With HSE12s, we obtain for a neutral vacancy on the Zn sublattice (VZn) in Hf3AuCu2Zn3 (P31m) (27-site supercell) a density of states within about 0.4 eV of the Fermi level of 0.582 states/eV per atom. Calculations on TaNbNiSi2 (Cm) with BEEF-vdW yield a density of states within about 0.4 eV of the Fermi level of 0.331 states/eV per atom and an energy of mixing from Nb2NiSi2 and Ta2NiSi2 in the Immm structure of -2.097 meV/atom. With r2SCAN+rVV10, we obtain for Rh7Ge (Pmm2) a density of states within about 0.4 eV of the Fermi level of 1.252 states/eV per atom. Calculations on Cu on the Ni site (CuNi) (site 5 of 5) in Fe3Co2Ni5 (P3m1) (Cu doping level: 5%) with LDA yield a density of states within about 0.4 eV of the Fermi level of 1.474 states/eV per atom, a spin polarisation near the Fermi level of -17.50 %, a net spin moment of the cell of 46.21 μB and a largest spin moment on one atom of 2.152 μB. With r2SCAN, we obtain for Lu on the Y site (LuY) in YTaN2 (P6_3/mmc) (1-in-8 replacement) a density of states within about 0.4 eV of the Fermi level of 0.034 states/eV per atom. With PBEsol, we obtain for a neutral Sn-on-Cu antisite defect (SnCu) (site 2 of 6) in NiCu11Sn4 (Pmm2) (32-site supercell) a density of states within about 0.4 eV of the Fermi level of 0.270 states/eV per atom. With HISS, we obtain for a neutral vacancy on the Zr sublattice (VZr) (site 3 of 3) in Zr3MoSi2 (Pmc2_1) (24-site supercell) a density of states within about 0.4 eV of the Fermi level of 0.553 states/eV per atom. With PBEsol, we obtain for Co6Pt2Ni (C2/m) a density of states within about 0.4 eV of the Fermi level of 1.129 states/eV per atom, a spin polarisation near the Fermi level of -54.47 % and a largest spin moment on one atom of 1.710 μB.